Task: estimate the transition-state theory on r²SCAN+rVV10 (no better than guessing on published processes) result for the initial uptake of bis(ethylbenzene)molybdenum with no inhibitor on bare Mo(110) versus α-cristobalite SiO2(101) with 4.9 Cl per nm² (precursor pressure of 10 Pa) (remark: this method missed its lab check on sticking probabilities; first steps on ideal surfaces, not a film's selectivity; this approach missed its lab check on selectivity; uptake on Mo(110) may be too high; uptake on chlorinated cristobalite is rough).
Answer: log10 of the uptake rate on Mo(110) over that on chlorinated cristobalite (150 °C) 28.7, log10 of the uptake rate on Mo(110) over that on chlorinated cristobalite (250 °C) 24.1 and log10 of the uptake rate on Mo(110) over that on chlorinated cristobalite (350 °C) 21.0